{"formula": "Zr2Ta2C3", "sg": "No. 12", "case": "nitrogen interstitial", "xc": "DFT-r2SCAN", "binding energy Eb of one inserted N atom [eV]": 1.98, "volume change on inserting one N atom [Å^3]": -1.9, "total magnetic moment of the cell with one extra N atom relative to the pristine cell [μ_B]": 0.00}
{"formula": "VMnGa5(0 1 0) surface", "sg": "No. 65", "xc": "DFT-r2SCAN", "γ_surf [J/m^2]": 1.3}
{"formula": "TiCrC2", "sg": "P63/mmc", "case": "(10-12) surface", "xc": "DFT-r2SCAN", "γ_surf [J/m^2]": 2.4}
{"formula": "Ti3Sn7O20", "sg": "No. 65", "xc": "DFT-HSE06", "calculated Eg (direct) [eV]": 3.23}
{"formula": "CdSnSbAs(0 1 0) surface", "sg": "No. 9", "case": "atoms: as cut", "xc": "HSE06, as a correction to r2SCAN+rVV10", "ionization energy (HSE06) [eV]": 4.92, "E_vac − EC (HSE06) [eV]": 4.55}
{"formula": "Rh2TaGa", "sg": "Fm-3m", "xc": "DFT-r2SCAN", "remark": "the magnetic order is undecided", "max. atomic moment [μ_B]": 0.24, "magnetization [T]": 0.12, "abs(P(EF)) [%]": 10, "energy advantage of parallel spin alignment over the best alternative arrangement [meV per magnetic atom]": 2}
{"formula": "Sr16MnV7O32", "sg": "No. 47", "xc": "r2SCAN+U", "formation enthalpy [eV atom⁻¹]": -3.0}
{"formula": "Sc3BO6", "sg": "Cmc21", "case": "(021) surface", "xc": "r2SCAN+rVV10", "electron affinity (semilocal DFT) [eV]": 2.19, "ionisation energy I at the semilocal level [eV]": 6.52}
{"formula": "Mo2RuB2(0 2 1) surface", "sg": "No. 58", "xc": "DFT-r2SCAN", "electron work function [eV]": 4.2}
{"formula": "Cd3SiO5", "sg": "No. 129", "xc": "DD-RSH-CAM with spin-orbit coupling", "offset of the lowest direct gap above the band gap calculated with DD-RSH-CAM [eV]": 0.00}
{"formula": "VTeSe", "sg": "No. 156", "xc": "r2SCAN+rVV10", "average volume per atom [Å³/atom]": 23}
{"formula": "Zr3TlO(0 0 1) surface", "sg": "No. 63", "xc": "DFT-r2SCAN", "γ_surf [J/m^2]": 1.6}